DFT results

V$_2$MoCo$_9$ (R3m); r²SCAN; Mo-site V$_{zz}$ -1.85 ×10²¹ V/m²; η of the EFG at Mo 0.00; magnitude of the Mo quadrupole coupling constant 0.987 MHz; max. NQR freq. (Mo) 0.296 MHz